Computed values

Cd<sub>15</sub>Be<sub>8</sub>RuO<sub>24</sub> (P1) by DFT-r2SCAN => largest atomic moment 2.30 μB, magnetisation 0.00 T, lead of parallel spins over the best other order -3 meV per magnetic atom
Ca<sub>8</sub>Y<sub>7</sub>Bi<sub>8</sub>TiSe<sub>32</sub> (C2/m) by HSEsol (remark: the magnetic order is undecided) => largest atomic moment 0.86 μB, magnetisation 0.01 T
Li<sub>3</sub>CrO<sub>4</sub> (Pmn2<sub>1</sub>) by r²SCAN+U => largest atomic moment 0.79 μB, magnetisation 0.14 T, lead of parallel spins over the best other order 1 meV per magnetic atom
Ca8Mg8GeO4(AsO4)7F8 (C2) by r²SCANh (remark: the magnetic order is undecided) => largest atomic moment 0.42 μB, magnetisation 0.02 T